Simulation summary

hexagonal Al6Ga2Mn [P-62m] / PET-OMat-S (machine-learned potential) / incompressibility 85 GPa